HSE predicts that C7H5ClN2O3 (space group P21/c) has a theoretical energy gap of 3.55 eV.
HSE predicts that Fr2GaCl5 (space group I4mm) has a theoretical energy gap of 4.90 eV.
HSE gives CsRe3S4Br2 (space group P21/c) a theoretical energy gap of 2.63 eV.
r²SCAN gives Sc2MnAuC (space group P4/mmm) a theoretical energy gap of 0.00 eV.
HSE predicts that Ga2BiAs (space group I-42d) has a theoretical energy gap of 0.00 eV.
HSE gives Tl2Sc2SnSe6 (space group C2/m) a theoretical energy gap of 0.61 eV.
r²SCAN gives Sr6Sn2N (space group P-3m1) a theoretical energy gap of 0.30 eV.
HSE gives CuCd2F8 (space group C2/m) a theoretical energy gap of 0.94 eV.
HSE gives Na2LaCeSe4 (space group P2/m) a theoretical energy gap of 2.86 eV.
HSE predicts that Cs2PoI6 (space group Fm-3m) has a theoretical energy gap of 2.18 eV.
r2SCAN+rVV10 gives Sr2Ag4InBi3 (space group P-4m2) a theoretical energy gap of 0.00 eV.
r2SCAN+rVV10 gives Rb2CmCl5 (space group Pnma) a theoretical energy gap of 4.14 eV.
r2SCAN+U predicts that Li3MnTeO6 (space group C2) has a theoretical energy gap of 2.04 eV.
HSE gives Rb3CeSb2Te6 (space group C2/m) a theoretical energy gap of 1.97 eV.
HSE predicts that hexagonal diplatinum silicide has a theoretical energy gap of 0.00 eV.
HSE gives CH8BN (space group Pnma) a theoretical energy gap of 7.72 eV.
HSE gives ZnTi2Sn2O7 (space group C2/c) a theoretical energy gap of 3.84 eV.
HSE predicts that MgNbRhZn (space group F-43m) has a theoretical energy gap of 0.00 eV.
HSE gives ThRuH6 (space group R-3m) a theoretical energy gap of 3.28 eV.
r²SCAN predicts that La2Ag6Al9 (space group P6/mmm) has a theoretical energy gap of 0.00 eV.
r²SCAN gives Pa3Pu2O9 (space group I-4m2) a theoretical energy gap of 0.00 eV.
r²SCAN gives Ba3MgIn2 (space group P4/mmm) a theoretical energy gap of 0.00 eV.
r²SCAN predicts that La2Ni2Ag (space group Cmmm) has a theoretical energy gap of 0.00 eV.
r²SCAN gives Na3V5Se10 (space group P1) a theoretical energy gap of 0.10 eV.
HSE gives Rb4La3BiS8 (space group R-3m) a theoretical energy gap of 3.31 eV.
HSE predicts that Ca(PF6)F (space group P-1) has a theoretical energy gap of 9.77 eV.
r²SCAN gives MnRhAu2 (space group I-4m2) a theoretical energy gap of 0.00 eV.
HSE predicts that AgAu3S2 (space group R-3m) has a theoretical energy gap of 2.35 eV.
HSE predicts that Cs3LiPu2Se6 (space group C2/m) has a theoretical energy gap of 1.20 eV.
HSE gives BaUHfS6 (space group P-31c) a theoretical energy gap of 2.21 eV.
HSE gives K2TlUCl8 (space group P2/m) a theoretical energy gap of 1.26 eV.
HSE gives C14H12ClNO2 (space group P-1) a theoretical energy gap of 4.08 eV.